r2SCAN+rVV10 predicts that Ba8PtN2 in C2/m has a C46 of 1.4 GPa.

r2SCAN meta-GGA predicts that Ba3SrCa4 in Pmn21 has a ρλ along the worst axis of 226 ×10⁻¹⁶ Ω m² and a spin polarisation of the current of 91 %.

r2SCAN+rVV10 predicts that Ba8P5I in I-4 has a number of electrons in occupied 5p states per Ba atom of 6.0, a centre of gravity of the occupied Ba 5p states with respect to the top of the valence band of -13.06 eV, a number of electrons in occupied 3p states per P atom of 5.0, a centre of gravity of the occupied P 3p states with respect to the top of the valence band of -0.76 eV, a number of electrons in occupied 5p states per I atom of 5.7 and a centre of gravity of the occupied I 5p states with respect to the top of the valence band of -4.33 eV.

r2SCAN+rVV10 predicts that monoclinic C4H8Cl2CuN2O4 in C2/c has a C11 of 42.2 GPa, a C12 of 19.0 GPa, a C13 of 16.3 GPa, a C22 of 43.9 GPa, a C23 of 18.0 GPa and a C33 of 28.5 GPa.

r2SCAN meta-GGA gives orthorhombic Ca2Ag4Al5 in Fmmm an imaginary part of the dielectric constant due to interband transitions at 0.5 eV of 84, an imaginary part of the dielectric constant due to interband transitions at 0.75 eV of 58, an imaginary part of the dielectric constant due to interband transitions at 1 eV of 35, an imaginary part of the dielectric constant due to interband transitions at 1.25 eV of 31, an imaginary part of the dielectric constant due to interband transitions at 1.5 eV of 27 and an imaginary part of the dielectric constant due to interband transitions at 2 eV of 20.

r2SCAN meta-GGA predicts that tetragonal K2SeI6 in I4/m has a r²SCAN energy gap without spin-orbit interaction of 1.40 eV.

r2SCAN+rVV10 shifted to the HSE06 gap gives tetragonal Cs2PoBr4Cl2 in I4/mmm a n⊥c (λ = 589 nm) of 2.22 and a refractive index n in the crystallographic c direction at λ = 589 nm of 2.04.

r2SCAN+U predicts that monoclinic FrNiO2 in C2/m has a hole effective mass along the c axis of 2.2 m_e.

r2SCAN meta-GGA gives MnFeB in P-1 an EFG tensor eigenvalue Vzz for Mn of 2.15 ×10²¹ V/m², a Mn quadrupolar asymmetry parameter ηQ of 0.81, a magnitude of CQ(Mn) of 17.2 MHz, a highest pure quadrupole resonance frequency of manganese of 4.69 MHz, an EFG tensor eigenvalue Vzz for Fe of 1.56 ×10²¹ V/m² and a Fe quadrupolar asymmetry parameter ηQ of 0.30.

r2SCAN+rVV10 gives monoclinic Fr2Au2S3 in C2/c a number of electrons in occupied 5d states per Au atom of 9.6, a centre of gravity of the occupied Au 5d states with respect to the top of the valence band of -3.07 eV, a number of electrons in occupied 3p states per S atom of 4.7 and a centre of gravity of the occupied S 3p states with respect to the top of the valence band of -2.49 eV.

r2SCAN meta-GGA gives orthorhombic ZnGe2P in Pmm2 an imaginary part of the dielectric constant due to interband transitions at 3 eV of 9.5 and an imaginary part of the dielectric constant due to interband transitions at 5 eV of 13.

r2SCAN+rVV10 predicts that rhombohedral Sr2Ni2Si in R-3m (remark: elastically unstable) has a C11 of 121 GPa, a C12 of 38.0 GPa, a C13 of 5.1 GPa, a C33 of 61.4 GPa, a C44 of -12.0 GPa and a C14 of 0.0 GPa.